Simulation summary

1. amorphous SiO2/largely crystalline HfO2 with a mixed oxide layer of 75% Dy and 25% Na: r2SCAN with HSE06's opening (remark: a learned potential made the glass; 4f levels left out) theoretical electronic band gap of the slab model 4.831 eV
2. amorphous SiO2/largely crystalline HfO2 with a mixed oxide layer of 75% La and 25% Sn: r2SCAN with HSE06's opening (remark: a learned potential made the glass) theoretical electronic band gap of the slab model 4.307 eV
3. amorphous SiO2/largely crystalline HfO2 with a mixed oxide layer of 75% Gd and 25% Li: r2SCAN with HSE06's opening (remark: a learned potential made the glass; 4f levels left out) theoretical electronic band gap of the slab model 4.950 eV
4. amorphous SiO2/largely crystalline HfO2 with a mixed oxide layer of 75% W and 25% Pb: r2SCAN with HSE06's opening (remark: a learned potential made the glass) theoretical electronic band gap of the slab model 3.788 eV